Within r2SCAN+U, triclinic LiBa₃Pu₂O₉ in P1 is found to have an atomic volume of 15.5 Å^3/atom.